Compound, Symmetry, Case, Functional, Result, measured
HfTi2VO8, Pmmm, -, CHGNet 0.3.0 (machine-learned potential), lowest optical phonon at the zone centre (negative if imaginary) -254.7 cm⁻¹, -
WSnO₄, Cmmm, -, PET-OMAD-S (machine-learned potential), lowest optical phonon at the zone centre (negative if imaginary) 133.6 cm⁻¹, -
FeSi-type RuSi, P2₁3, "(001)-plane biaxial strain: +1.5%, cell clamped out of plane", r²SCAN, lowest optical phonon at the zone centre (negative if imaginary) 162.7 cm⁻¹, -
ZrTiO4, I-4m2, +0.5% uniaxial strain along [110], rigid-ion Morse (force field), lowest optical phonon at the zone centre (negative if imaginary) 207.5 cm⁻¹, -
Ge2Si, Fm-3m, -, r²SCAN, lowest optical phonon at the zone centre (negative if imaginary) 136.3 cm⁻¹, -
Sc2InN3, P-3m1, -2% biaxial strain in the (10-10) plane, GGA-PBEsol, lowest optical phonon at the zone centre (negative if imaginary) 81.87 cm⁻¹; mean electronic relative permittivity 9.622; long-wavelength refractive index (mean over directions) 3.102, -
zinc-blende BP, F-43m, biaxially strained by +0.75% in the (001) plane, GGA-PBE, lowest optical phonon at the zone centre (negative if imaginary) 789.6 cm⁻¹; mean electronic relative permittivity 9.166, "unstrained BP (zinc-blende, F-43m): electronic permittivity = 8.2"
SrNbPS₆, P312, -, SevenNet-0 (machine-learned potential), lowest optical phonon at the zone centre (negative if imaginary) -162.3 cm⁻¹, -
In3PAsSb, Cm, -, SevenNet-0 (machine-learned potential), lowest optical phonon at the zone centre (negative if imaginary) 47.56 cm⁻¹, -
CdMg6Se3Te4, R3m, -, PET-OMat-S (machine-learned potential), lowest optical phonon at the zone centre (negative if imaginary) 20.00 cm⁻¹, -
TaAs, I4₁md, biaxially strained by +3% in the (110) plane, GGA-PBEsol, lowest optical phonon at the zone centre (negative if imaginary) 114.3 cm⁻¹, -
tetragonal BaTiO3, P4mm, at 8 GPa, rigid-ion Morse (force field), lowest optical phonon at the zone centre (negative if imaginary) 204.9 cm⁻¹, -
Mg₂ZnPAs, P3m1, -, LDA, lowest optical phonon at the zone centre (negative if imaginary) 128.0 cm⁻¹, -
SnGe₅N₈, I-4, -, GGA-PBEsol, lowest optical phonon at the zone centre (negative if imaginary) 103.9 cm⁻¹; mean electronic relative permittivity 6.137; long-wavelength refractive index (mean over directions) 2.477, -
PbTi₂HfO₆, R32, -, SevenNet-l3i5 (machine-learned potential), lowest optical phonon at the zone centre (negative if imaginary) -199.1 cm⁻¹, -
rutile SnO₂, P4₂/mnm, "(001)-plane biaxial strain: +3%, cell clamped out of plane", GGA-PBE, lowest optical phonon at the zone centre (negative if imaginary) 115.7 cm⁻¹, -
Ga₅P₃As₂, R3m, -, GGA-PBE, lowest optical phonon at the zone centre (negative if imaginary) 49.81 cm⁻¹, -
tetragonal MgH₂, -, -, PBEsol+D3(BJ)-ATM, lowest optical phonon at the zone centre (negative if imaginary) 184.3 cm⁻¹; mean electronic relative permittivity 4.187, -
NbC, P6₃/mmc, -, rev-vdW-DF2, lowest optical phonon at the zone centre (negative if imaginary) 233.3 cm⁻¹, -
Sr₂SbNbO₆, Amm2, -, MACE-MPA-0 (machine-learned potential), lowest optical phonon at the zone centre (negative if imaginary) -88.07 cm⁻¹, -
LiNbS₃, R3c, -, SevenNet-0+D3(BJ) (machine-learned potential), lowest optical phonon at the zone centre (negative if imaginary) 65.74 cm⁻¹, -
SnGeSi₆, P-42m, at 1 gigapascals, GFN1-xTB (tight binding), lowest optical phonon at the zone centre (negative if imaginary) 57.52 cm⁻¹, -
Cs₂AgSbF₆, Fm-3m, -, GGA-PBEsol, lowest optical phonon at the zone centre (negative if imaginary) 19.65 cm⁻¹; mean electronic relative permittivity 3.209; long-wavelength refractive index (mean over directions) 1.791; birefringence (extraordinary less ordinary index) 0.000, -
YScN₂, P4/mmm, -, LDA, lowest optical phonon at the zone centre (negative if imaginary) -138.0 cm⁻¹, -
HfZrTi₂O₈, Cm, uniaxial [010] strain of -1%, r²SCAN, lowest optical phonon at the zone centre (negative if imaginary) 99.56 cm⁻¹; mean electronic relative permittivity 4.501; long-wavelength refractive index (mean over directions) 2.122, -
W₃Cr₅, Cmm2, -, PET-OMat-S (machine-learned potential), lowest optical phonon at the zone centre (negative if imaginary) 53.87 cm⁻¹, -
CrSeO4, C2/c, -, SevenNet-l3i5 (machine-learned potential), lowest optical phonon at the zone centre (negative if imaginary) 83.11 cm⁻¹, -
RbKHgO2, I4mm, "+2.4% uniaxial strain along [001], other dimensions held", GGA-PBE, lowest optical phonon at the zone centre (negative if imaginary) 62.63 cm⁻¹; mean electronic relative permittivity 2.998; long-wavelength refractive index (mean over directions) 1.732, -
TaNiSi, F-43m, -, LDA, lowest optical phonon at the zone centre (negative if imaginary) 247.9 cm⁻¹, -
Sr₄Te₃Se, Pm-3m, -, GGA-PBEsol, lowest optical phonon at the zone centre (negative if imaginary) 48.48 cm⁻¹; mean electronic relative permittivity 6.077; long-wavelength refractive index (mean over directions) 2.465; birefringence (extraordinary less ordinary index) 0.000, -
As₂Te₃, C2/m, -, PET-OMat-S+D3(BJ) (machine-learned potential), lowest optical phonon at the zone centre (negative if imaginary) 47.94 cm⁻¹, -
AgYSTe, R3m, -, SevenNet-l3i5 (machine-learned potential), lowest optical phonon at the zone centre (negative if imaginary) 34.68 cm⁻¹, -